HSE06 on r2SCAN+rVV10 geometries run on Mg- and Ta-codoped o-HfO2 (Pca2₁), Mg at 6.25% and Ta at 12.5% of the cation sublattice, cell relaxed to zero stress, single Hf26Ta4Mg2O64 SQS, all units switched together through Pbcm, oxygen penetrating the cation planes finished: calculated E_gap (at the transition state) = 4.62 eV
HSE06 ΔSCF on r2SCAN+rVV10 geometries run on AlN(0001) with 75% OH and 25% H2O on the top-layer Al sites, N atom (in C2H8N, which has no bond to the surface; bonded to 2 H and 2 C; donating 2 H bonds to O) of reacted HNMe2 (turned into C2H8N (with H from the slab, with no bond to the surface)), surface coverage 1.00 nm⁻² (remark: its lab check passed, but had no case like this; the slab has an unscreened polarization field; the surface is metastable, as it has a lower form; the slab's own field lowers the top's lines by roughly 0.55 eV against the substrate's; other products may be lower) finished: EB(N 1s) (adsorbate-free surface E_vac = 0, calibrated to one experimental line) = 406.47 eV, nitrogen 1s core-electron binding energy shift (ΔCEBE) from the same level in the substrate = 4.58 eV
r2SCAN+rVV10//rev-vdW-DF2 run on Hf(NH2)I4(ads) → HfI4(ads) + NH2(ads) on mixed-terminated (Hf/N) HfN(100) (remark: the same calculation in rev-vdW-DF2 missed its lab check) finished: reaction barrier measured from the adsorbed reactant = 1.08 eV
HISS run on 4H-SiC in P6_3mc, Al_Si–Si_C pair, on the quasi-cubic site of C and the quasi-cubic site of Si, net spin 0 μB at charge +1 and 1 μB at charge 0 (remark: such values missed their lab check) finished: relaxation energy in charge state +1, from the equilibrium geometry of charge state 0 = 0.53 eV, HR factor, q = +1, starting at the q = 0 geometry = 12, effective vibrational energy ħΩ of the charge +1 state along the +1/0 configuration coordinate = 39 meV, relaxation energy in charge state 0, from the equilibrium geometry of charge state +1 = 0.56 eV, HR factor, q = 0, starting at the q = +1 geometry = 13, effective vibrational energy ħΩ of the charge 0 state along the +1/0 configuration coordinate = 40 meV
HISS run on V_As near the Al2O3/InAs(001) interface (In-terminated InAs), 2.0 Å into the InAs from interface 1, the upper cation-terminated (001) face of InAs against Al2O3, at a site bonded to 4 In, Fermi level at the VBM of InAs, against grey As (remark: one site in one model; includes a wider rearrangement of the stack; the defect moves or rebonds away from this site; not checked against measurements) finished: formation energy of the defect with charge q = -1 = 3.72 eV
r2SCAN+rVV10 run on (101)-oriented alpha-cristobalite SiO2 with 4.9 Q3 Si-OH surface sites per nm², band of the Si-O stretch of OH bonded to Si (mixed with the motion of the slab's own bonds; the higher in wavenumber of 2 such; one mode per cell) at the reacting site before the step O-HfCl3* + H2O → O-HfCl2(OH)* + HCl (earlier: HfCl4 binds at O-H and loses Cl as HCl), slab model with a cell area of 1.6 nm² (remark: not checked against measurements) finished: integrated IR absorption intensity per cell, polarised along the surface normal = 5.1 km/mol
HSE06 (partly with r2SCAN force constants) + T-matrix and Boltzmann transport run on wurtzite GaN, P_i defect, uncharged, 1 unpaired spin per defect, 1×10^20 defects per cm³, mean over directions (remark: the same calculation in r2SCAN missed its lab check; leaves out scattering by the defect's spin or reorientation; from a small supercell, whose images affect the defect strongly) finished: lattice thermal conductivity κL at 300 K with the defect modeled as a massless force-constant perturbation = 109 W/(m K)
ωB97M-V/C-PCM//B3LYP-D4 run on aqueous Ge(OH)2F-OSiH3 + H3PO4 reaction (Ge–O cleavage, SiGe oxide cluster model), explicit solvation by 3 further H2O, 1 mol dm⁻³ etchant, by an associative mechanism (remark: this method missed its lab check; the change with temperature is unreliable) finished: log₁₀(k_TST/s⁻¹) per bond (80 °C, [etchant] = 1 M) = 2.0
r2SCAN+rVV10 run on initially bare Ag(111), after adsorbing 4.6 N per nm², removal of one surface atom as Ag(g), 0.86 nm² cell (remark: not checked against measurements; a rebuilt layer, which a real surface needn't reach; an upper bound; r2SCAN+rVV10's magnetism here may be an artefact) finished: energy required for removal at the least strongly held site found, any ligands being taken from the surface = 2.74 eV
RPBE//r2SCAN+rVV10 run on hydroxylated α-Al2O3(0001) with 15.3 bridging OH/nm², reaction O-H* + SiH(NMe2)3 → O-SiH(NMe2)2* + HNMe2 (first ligand exchange), 1.37 nm² simulation cell (remark: not checked against measurements) finished: reaction energy at the most stable site found, from separated reactants to separated products = 0.11 eV
HSE run on zincblende GaAs in F-43m, Be_Ga–V_As pair, spin-polarized, total moment 0 μB at charge state +2 and 1 μB at charge state +1 (remark: one charge is never the lowest (negative U); from an extrapolated curve; such barriers missed their lab check, and real ones can be far lower) finished: classical hole-capture energy barrier from the crossing of the configuration-coordinate curves, initial charge +1 = 0.00 eV
ωB97X-D3(BJ) run on the gas-phase ligand exchange WHCl5 + SiH4 → WH2Cl4 + SiH3Cl finished: entropy of reaction at 298 K and 1 bar = 14.7 J/(mol K), vibrational zero-point term in ΔrH = 3.4 kJ mol⁻¹